Computed values

We ran r2SCAN+rVV10 on BiCuOTe (bismuth copper oxytelluride) (P4/nmm) and found that its ΔHf is -0.6 eV per atom.
We ran vdW-DF3-opt2 on MgGa2S4 (I-4) and found that its ΔHf is -1.0 eV per atom.